Calculated properties

Within PBEsol, Zn-doped rutile TiO2 (1 Zn on Ti sites and 1 on interstitial sites per 16 f.u.) (most stable ordering identified (Cm), optimized at zero stress, undistorted rutile axes labeled so that a ≤ b) (remark: not checked against measurements; the rutile cell can't hold a distortion that may lower it; undoped rutile TiO2 comes out much too soft; includes local shifts around the defects) is found to have an average polar displacement of Ti along a of 0.039 Å, an average Ti polar off-centering along b of 0.012 Å, an average polar displacement of Ti along c of 0.000 Å and a P_ion (formal charges) of 4.0 μC/cm2.

Within r2SCAN, an In atom (bonded to 4 O and 1 H; to 5 O without the defect; 1.35 Å from the defect) at an O vacancy with one H 2.1 Å away (charge -1; as H on metal; the missing O was bonded to 2 In, 1 Ga and 1 Zn; the metals nearest to the vacant site are In at 1.3 Å, In at 2.1 Å, Ga at 2.3 Å, Zn at 2.7 Å and Ga at 3.4 Å) in amorphous phase of InGaZnO4 (3 K/ps quench) (remark: such values missed their lab check, which had only other elements; a learned potential made the glass; metals trap two of the electrons, and in HSE06 such forms are almost never as stable as charge +1) is found to have a quadrupole coupling constant C_Q of ¹¹⁵In of 261 MHz and a quadrupolar asymmetry of 0.30.

A vacancy of Ga in zinc-blende GaP [F-43m] (net spin 3 μB at charge 0 and 2 μB at charge -1) was studied in r2SCAN (remark: the spin is unsure; the carrier changes its orbital on the way; such barriers missed their lab check, and real ones can be far lower), where its Marcus activation energy for electron capture by the defect in charge state 0 equals 2.23 eV and its Marcus activation energy for hole capture by the defect in charge state -1 equals 0.01 eV.

Within r2SCAN, Al on In's site next to Mo on In's site in bixbyite In2O3 [Ia-3] (in its lowest form at each charge) (remark: its two charges lie on unlike sites or axes; not checked against measurements) is found to have a transition level ε(+3/+2) measured from the VBM of 1.11 eV, a pressure derivative of the (+3/+2) level position above the valence-band maximum of -14 meV/GPa and a pressure coefficient of EC − ε(+3/+2) of 48 meV/GPa.

Within HISS, an O dangling bond (backed by one Si) near the interface of SiO2 on Si(001) (model 3) (5.3 Å into the amorphous SiO2 from interface 1, total charge 0, reaction: O-H + H′2 → O-H′ + HH′) (remark: one path at one site in one model; the products have a lower arrangement; the same calculation in HSE06 missed its lab check) is found to have an energy of the final configuration relative to an isolated uncharged passivated centre and one H2 molecule in vacuum of 0.04 eV.

Ga on Si's site in 3C-SiC [F-43m] (3C polytype, charge 0, spin 1/2, about C3v symmetry, nucleus: C with 4 Si at 1.88 to 1.89 Å, 6.31 Å from the atom with the most spin, mean of 3 alike) was studied in PBEsol on HSE06 geometries, where its isotropic ¹³C hyperfine coupling constant equals 1.55 MHz, its ¹³C anisotropic hyperfine parameter b (A∥ = a + 2b) equals 1.68 MHz and its net unpaired spin inside the atomic Voronoi polyhedron equals 0.015 electrons.

Within r²SCAN+rVV10, an initially clean hexagonal La2O3(0001) slab in which 0.8 O nm⁻² have each been replaced by 2 Br (1.20 nm² surface cell) is found to have a pre-modification mean Bader charge of surface La that becomes bonded to 1 added Br of 2.09 e, a final-state mean Bader charge of surface lanthanum bonded to 1 added Br of 2.07 e, a pre-modification average La–O back-bond distance (bonds that remain unbroken) at surface La sites that bind 1 added Br of 2.551 Å and a mean bond distance from surface La carrying 1 added Br to its back-bonded O neighbors, intact bonds, after modification of 2.524 Å.

The vacancy-hydrogen pair (V_{P}–H_{i}) in indium phosphide InP (charge +1, spin 1/2, about Cs symmetry, nucleus: P with 4 In at 2.55 to 2.60 Å, 2.6 Å from the atom with the most spin) was studied in DD-PBE0 on HSE06 geometries (remark: this charge is never the stable one), where its net unpaired spin inside the atomic Voronoi polyhedron equals 0.048 electrons.

An O atom (bonded to 3 Ga; 3.95 Å from the defect) at interstitial H (charge +1; as a hydroxyl; nearest metals Ga at 2.2 Å, Ga at 2.4 Å, Ga at 2.6 Å, Ga at 3.1 Å and Zn at 3.3 Å) in amorphous Ga-Zn-O with Ga:Zn = 2:1 was studied in r2SCAN (remark: such values missed their lab check; a learned potential made the glass), where its C_Q(¹⁷O) equals 5.37 MHz and its quadrupolar asymmetry equals 0.48.

Within optB88-vdW//rev-vdW-DF2, Ni(TMEDA)Cl2* + AlH3* → Ni(TMEDA)Cl* + AlH3Cl* on Al-terminated NiAl(100) (tmeda: tetramethylethylenediamine) (remark: this method puts whole depositions too far uphill) is found to have a surface reaction energy ΔE, each adsorbate in its own cell of -0.17 eV.

Zr on B's site in free-standing monolayer h-BN was studied in r²SCAN+rVV10+SOC (remark: such values missed their lab check), where its transition level ε(+1/0) measured from the VBM equals 1.55 eV and its vacuum-referenced (+1/0) charge transition level equals -4.49 eV.

The carbon-indium pair (C_{Si}–In_{Si}) in Si (charge 0, spin 1/2, about Cs symmetry, nucleus: In with 1 C at 2.31 Å and 3 Si at 2.56 to 2.61 Å, part of the defect, 2.61 Å from the atom with the most spin) was studied in HSE06 (remark: the cell is far too small for this state), where its net unpaired spin inside the atomic Voronoi polyhedron equals 0.064 electrons, its PAW-sphere s spin population of the atom equals -0.001 electrons, its PAW-sphere p spin population of the atom equals 0.077 electrons and its d-orbital spin population in the atom's PAW sphere equals 0.012 electrons.

An arsenic atom occupying an oxygen lattice site (As_{O}) in corundum (Al2O3) (charge-neutral, 1 unpaired spin) was studied in r2SCAN, where its distance of the arsenic atom from its nominal lattice position equals 0.20 Å.

interstitial O near the interface of Al2O3 on GaN(0001) (0.1 Å into the amorphous Al2O3 from interface 2, the N face, (000-1), of GaN against Al2O3, bonded to 3 Al at charge 0, bonded to 3 Al at charge -2) was studied in HISS (remark: one site in one model; includes a wider rearrangement of the stack; the defect moves or rebonds away from this site; not converged with the cell's size; its depth differs with its charge; the same calculation in HSE06 missed its lab check), where its Fermi level position above the GaN VBM where the stable charge state changes between 0 and -2 equals 1.97 eV.

splitting of chemisorbed SiH2I into adsorbed SiH2 and an iodine adatom on Si-terminated Mo5Si3(110) was studied in harmonic transition-state theory on RPBE//rev-vdW-DF2, where its log10 of the forward rate constant in s⁻¹ at 200 °C equals 6.8, its log10 of the forward rate constant in s⁻¹ at 300 °C equals 7.8, its log10 of the forward rate constant in s⁻¹ at 400 °C equals 8.5 and its log10 of the reverse rate coefficient in s⁻¹ per surface site at 300 °C, for unit coverages of the reacting species equals 4.6.

the gas-phase ligand exchange In(CH3)3 + GeH4 → InH(CH3)2 + GeH3CH3 was studied in ωB97M-V//ωB97X-D3(BJ) (remark: not checked against measurements), where its reaction enthalpy ΔHr (298 K) equals -8.4 kJ mol⁻¹, its reaction free energy ΔG at 100 °C and 1 bar equals -9.7 kJ mol⁻¹, its reaction free energy ΔG at 200 °C and 1 bar equals -10.7 kJ mol⁻¹, its reaction free energy ΔG at 300 °C and 1 bar equals -11.8 kJ mol⁻¹ and its reaction free energy ΔG at 400 °C and 1 bar equals -13.0 kJ mol⁻¹.

the formation of In(SiHCl2)Cl2 from InCl3 and SiHCl via gas-phase insertion was studied in ωB97X-D3(BJ), where its Hirshfeld atomic charge q(In) in the product equals 0.51 e and its Hirshfeld atomic charge q(Si) in the product equals 0.23 e.

the gas-phase ligand exchange SnCl4 + SiH(CH3)3 → SnHCl3 + SiCl(CH3)3 was studied in ωB97X-D3(BJ), where its ΔSr(T = 298 K, P = 1 bar) equals 11.2 J/(mol K) and its ZPE contribution to the enthalpy of reaction equals -1.6 kJ mol⁻¹.

Within r²SCAN molecular dynamics, one impact of a neutral 25 eV Ar atom on monolayer of WSe2 (incident along the normal, aimed at a point 0.1 Å from the highest W atom, on a line that passes 1.84 Å from Se at the top and 1.87 Å from Se at the top, slab at 0 K, depths below the host's highest atom, negative above it) (remark: one trajectory, not a mean) is found to have a lattice kinetic energy of the slab at time 1.2 fs of 0.00 eV, a lattice kinetic energy of the slab at time 7.1 fs of 0.00 eV, a lattice kinetic energy of the slab at time 13.1 fs of 0.00 eV, a lattice kinetic energy of the slab at time 19.2 fs of 0.06 eV, a lattice kinetic energy of the slab at time 26.4 fs of 0.76 eV and a lattice kinetic energy of the slab at time 42.9 fs of 7.78 eV.

Within LAK on r²SCAN geometries, an In atom (bonded to 5 O; 3.76 Å from the defect) at interstitial H (charge -1; as H on metal; nearest metals In at 1.7 Å, In at 2.0 Å, In at 3.0 Å, In at 3.3 Å and In at 3.4 Å) in amorphous In-Ga-O with In:Ga = 3:1 (remark: such values missed their lab check, which had only other elements; a learned potential made the glass; usually not the lowest form at this charge) is found to have a quadrupole coupling constant C_Q of ¹¹⁵In of 201 MHz.

the aqueous cleavage of the Ti-O bond of Ti(OH)3-OTi(OH)3 (a cluster model of TiO2) by HF2⁻ (6 further explicit waters, etchant at 1 mol/L, a path on which the metal first binds the new group) was studied in ωB97M-V/SMD//B3LYP-D4 (remark: this method missed its lab check; includes the metal's uptake of water; the metal may hold too few waters; forms with a further bridge, which can be much lower, were left out), where its electronic complexation energy (reactant complex minus separated reactants) equals -95.1 kJ mol⁻¹, its electronic energy of the first transition state (Ti-F bond formation) relative to the separated reactants equals -89.9 kJ mol⁻¹, its electronic energy of INT1 (scissile bond intact, new group other than water bound to the metal) relative to the isolated reactants equals -132.0 kJ mol⁻¹, its E_elec of the Ti–F bond-forming transition state TS2 relative to the sum of the isolated reactant energies equals -108.9 kJ mol⁻¹, its Eel(INT2) − Eel(separated reactants) with the bond intact and a new non-H2O ligand on the metal equals -146.8 kJ mol⁻¹ and its electronic energy of the titanium–oxygen bond cleavage transition state (TS3) referenced to the infinitely separated reactants equals -116.6 kJ mol⁻¹.

The carbon-vacancy pair (C_{O}–V_{O}) in ferroelectric orthorhombic HfO2 (charge +2, at a 3-fold site of O, C1 symmetry, local vibrational mode: the only one, an asymmetric O-C-Hf stretch) was studied in r2SCAN (remark: its lab check passed, but had no case like this), where its harmonic wavenumber equals 889 cm^-1, its harmonic wavenumber ν̃ with the defect's carbon-12 atom replaced by carbon-13 equals 864 cm^-1 and its harmonic wavenumber after ¹⁶O → ¹⁸O isotopic substitution of one oxygen atom 1.51 Å from the defect's carbon equals 877 cm^-1.

Within HSE06//r²SCAN+rVV10, initially bare Si0.5Ge0.5(100), with buckled dimers (p(2×2)), after adsorbing 6.5 O per nm² (1.23 nm² cell) (remark: a rebuilt layer, which a real surface needn't reach; one random arrangement of the alloy; r2SCAN+rVV10 missed its lab check on level shifts) is found to have a valence band maximum of the slab's upper half relative to vacuum of -4.72 eV and a CBM of the slab's upper half vs. vacuum of -3.71 eV.

Within r2SCAN, a C dangling bond (backed by three Si, a C adatom over a second-layer C) near the interface of nitrided SiO2 on the polar faces of 4H-SiC (0.5 Å into the amorphous SiO2 from interface 1, the Si face, (0001), of 4H-SiC against nitrided SiO2, total charge 0, reaction: C-H → bare C + H in a nearby bond) (remark: one path at one site in one model; the climb out of an intermediate well exceeds this barrier; more than one step, with one saddle converged; a lower spin state wasn't relaxed; the same calculation in HSE06 missed its lab check) is found to have a reverse barrier of 0.22 eV.

The reaction Ge-Se + NH3 → Ge-NH2 + H-Se of one molecule with one Ge-Se bond in GeSe2 in the amorphous state (at one 2.4 Å bond picked for a low product, with the attacked Ge bonded to 4 Se, and the leaving Se to 1 Se and 1 Ge at an angle of 108° to the bond, in the product) was studied in r²SCAN+rVV10 (remark: a learned potential made the glass), where its Bader atomic charge Q of the attacked germanium centre equals 1.30 e, its Bader charge on the leaving Se atom equals 0.10 e, its QTAIM charge of the molecule's N atom equals -1.34 e and its q_Bader(transferred H) equals -0.04 e.

The boron-gallium pair (B_{Al}–Ga_{Al}) in aluminum nitride AlN (charge 0, atom: B with 4 N at 1.66 to 1.69 Å, part of the defect) was studied in PBEsol ΔSCF on r²SCAN geometries (remark: such values missed their lab check, which had only other elements), where its B 1s core-level shift with respect to B_Al in the 0 charge state equals -0.02 eV.

Bi on In's site in InAl3As4 [P-43m] (an ordered alloy) was studied in DD-RSH-CAM, where its shortest Bi–As bond length, q = +2 equals 2.68 Å and its Bi dopant offset from the lattice site at q = +2 equals 0.00 Å.

Within harmonic transition-state theory on RPBE//rev-vdW-DF2, the reaction Si2H6* + Cl* → SiH3SiH2* + HCl* on Si-terminated NbSi2(10-12) precovered with 9.1 Cl per nm² (surface cell area 1.53 nm²) (remark: the surface itself rearranges; the layer rearranges into a lower form than its reference; an adsorbed state may be short-lived; it may split as it lands; the layer rearranges into a higher form than its reference, and a lower one may exist; the layer has a lower arrangement that the search missed; the barrier may be too high, as the path starts above the reactants' lowest state; the search may have missed a lower arrangement of the layer; may include a further rebuilding of the surface) is found to have a log10 of the forward rate constant in site⁻¹ s⁻¹ at 200 °C and unit coverages of -18.4, a log10 of the forward rate constant in site⁻¹ s⁻¹ at 300 °C and unit coverages of -13.1 and a log10 of the forward rate constant in site⁻¹ s⁻¹ at 400 °C and unit coverages of -9.4.

A Ta atom (bonded to 5 N) of intact adsorbed Ta(NMe2)5 on clean (010)-oriented NiSi surface (Pnma convention, b shorter than a and c) (adsorbate coverage of 0.44 per nm²) was studied in r²SCAN on r²SCAN+rVV10 geometries (remark: the thin slab distorts; the surface is metastable, as it has a lower form; at best metastable, as a reacted form is lower), where its Bader atomic charge q(Ta) in the electronic ground state equals 2.50 e, its net Bader charge of the core-ionized tantalum atom, core-hole charge included equals 2.06 e and its adsorbate Bader electron gain in the core-hole state (overstates charge transfer) equals 1.01.

HCO(ads) → CO(ads) + H(ads) on Al/Cu-terminated θ-CuAl2(101) was studied in rev-vdW-DF2, where its C–H distance in the transition state, breaking bond equals 1.53 Å, its abs(ν_imag) at the TS, rigid slab equals 676 cm^-1, its transition-state net Bader charge of the adsorbate equals -0.73 e and its ZPE(TS) − ZPE(reactant state) equals -0.19 eV.

The band of the Mo-O stretch of O bonded to Mo (one mode per cell) at the reacting site after the step MoO2Cl2 → MoOCl2* + O* on pristine Cu(111) slab (cell area 0.9 nm²) was studied in rev-vdW-DF2 (remark: the product may have lower forms), where its avg. bond length (stretching bonds) equals 1.672 Å.

Within r²SCAN+rVV10, perovskite BaTiO3 with 1 Cd for Ba in 8 formula units (stress-free, space group Cm) (remark: not checked against measurements; functionals give different space groups) is found to have a fractional contribution of oxygen to the valence band edge of 0.99 and a CBM Ti fraction of 0.96.